According to rVV10, InAlTe₂ (space group Cm, #8) has a mean distance from the Te site to its 2 nearest neighbours of 2.673 Å.
At the r2SCAN meta-GGA level, NaInTe2 (space group C2) shows a mean distance from the Te site to its 2 nearest neighbours of 2.822 Å.
According to r2SCAN meta-GGA, BaSn₂Te₃ (space group C2/c, #15) has a mean distance from the Te site to its 2 nearest neighbours of 2.934 Å.
At the r2SCAN meta-GGA level, CsVTe₂ (space group C2/c, #15) shows a mean distance from the Te site to its 2 nearest neighbours of 2.629 Å.
According to r2SCAN meta-GGA, SnGe₂Te₆ (space group C2/c, #15) has a mean distance from the Te site to its 2 nearest neighbours of 2.668 Å.